DFT (PBE) predicts that Si2GeSn (space group P-4m2) (-0.75% biaxial strain in the (001) plane) (remark: doubtful: the gap is so narrow that the bands may be crossed or inverted) has a computed minimum direct band gap of 0.211 eV. DFT (PBE) gives K6Cl5Br (space group Cmmm) a computed minimum direct band gap of 4.562 eV.